G0W0 from r2SCAN predicts that BaSiO3 (space group P212121) has a theoretical band gap by G0W0 of 7.60 eV.
DFT-r2SCAN predicts that the (011) surface of La15TcO15Se4S8F (space group Pm, no. 6) (remark: perhaps lowered by a distortion) has a surface energy of 0.68 J/m2.
DFT-r2SCAN predicts that KY2Th6Al14Te2 (space group R-3m, no. 166) has a formation energy of -0.65 eV/atom.
DFT-r2SCAN predicts that W2ReSi6 (space group C222) has a formation energy of -0.16 eV/atom.
DFT-r2SCAN gives Ti6C5 (space group P3112) a density of 4.72 g/cm³, an energy above competing phases of -23 meV/atom, a cohesive energy of 7.00 eV/atom and a states at Fermi level of 0.27 per eV per atom.
r2SCAN+rVV10 predicts that cesium silver bismuth selenide (Cs2AgBiSe3) (space group P213, no. 198) has a volume of 36.1 Å³/atom.
r2SCAN+rVV10 gives sodium platinum hydride (Na4Pt5H2) (space group P4/mnc, no. 128) a formation energy of -0.14 eV/atom.
DFT-r2SCAN gives intermetallic LiSn3 (space group R-3m, no. 166) a volume of 29.9 Å³/atom.
the study of doping limits (r2SCAN+rVV10, against HSE06's band edges) predicts that calcium tin selenide (Ca3SnSe4) (space group Cmmm, no. 65) has a p-type doping limit above the valence-band top of -0.52 eV, a n-type doping limit below the conduction-band bottom of 1.31 eV and a higher doping limit of 1.31 eV.
DFT-r2SCAN gives Li2Al3AsS4 (space group P1, no. 1) a net magnetic moment of 0.00 μB/atom.
r2SCAN+U+rVV10 gives iron oxide (Fe3O4) (space group R-3m, no. 166) a density of 4.90 g/cm³ and an energy above competing phases of 103 meV/atom. Experiment gives Fe3O4 (magnetite, Fd-3m) a density of 5100 kg/m³ (293 K).
DFT-r2SCAN gives SrSnF6 (space group R-3) a formation energy of -3.32 eV/atom.
derived from HSE06, and from the study of doping limits (r2SCAN, against HSE06's band edges) gives AgCuMg4In2S8 (space group Pm, no. 6) a span between the two doping limits of 0.97 eV.
DFT-HSE06 predicts that SrGe4O9 (space group P321, no. 150) has a formation energy of -1.96 eV/atom.
DFT-r2SCAN predicts that the (112) surface of intermetallic Ti2Co3Ni3 (space group Pmmm, no. 47) has a work function of 4.73 eV.
DFT-r2SCAN gives copper dissolved at low concentration in aluminum titanium nitride (AlTi7N8) (space group Fm-3m, no. 225) a heat of solution of Cu of 0.59 eV, a heat of solution of Cu at saturation of 0.59 eV, a change of volume by one atom of Cu of 2.5 Å³ and an excess of the heat at saturation over that from the element of 0.00 eV.
HSE06+D3 predicts that copper indium fluoride (CuInF6) (space group R-3, no. 148) has a largest atomic moment of 1.33 μB, a magnetisation of 0.00 T and a lead of parallel spins over the best other order of -3 meV per magnetic atom.
r2SCAN+rVV10 gives sodium hafnium telluride (Na2HfTe3) (space group C2/m, no. 12) a shear modulus of 20 GPa and a Young's modulus of 51 GPa.
r2SCAN+rVV10 predicts that the (001) surface of calcium silver antimonide (Ca5Ag2Sb) (space group I4/mcm, no. 140) has a surface energy of 0.64 J/m2.
r2SCAN+rVV10 predicts that the (33-1) surface of Mg3TeSe2 (space group Cc, no. 9) has a surface energy of 0.57 J/m2.
DFT-r2SCAN gives Hf6NTe2 (space group P21, no. 4) (remark: the magnetic order is undecided) a net magnetic moment of 0.05 μB/atom.
DFT-r2SCAN gives tantalum sulfide (Ta2S) (space group Pbcm, no. 57) a bulk modulus of 159 GPa.
r2SCAN+rVV10 predicts that a neutral Se monovacancy in NaCa3AlAs2Se2 (space group P2/m, no. 10) (at the Se-rich extreme) has a formation energy of 5.19 eV.
DFT-r2SCAN predicts that intermetallic LaNi2Al3 (space group P6/mmm, no. 191) has a net magnetic moment of 0.00 μB/atom.